compound  space group  case  theory  theoretical energy band gap [eV]  measured
MgGa2Sb2  #166  -  LDA  0.00  -
NbWSe4  #187  under biaxial strain of +3.6% in the (0001) plane  GFN1-xTB (tight binding)  0.00  -
W3MoSe4Te3S  #6  -  PBE+D3(BJ)  0.65  -
ceria (cerium dioxide)  -  -  B3LYP+D3(BJ)-ATM  3.94  band gap 3.19 eV
Sr3HfTi2O9  #123  under biaxial strain of -1.6% in the (110) plane  PBEsol+U  2.11  -
lead metaniobate  #146  -  PBE0@PBE  5.21  -
ScInN2  P4/mmm  -  HSE06  1.70  -
Mg3ZnO4  #44  [100] axis strained uniaxially by +2%  GGA-PBEsol  2.36  -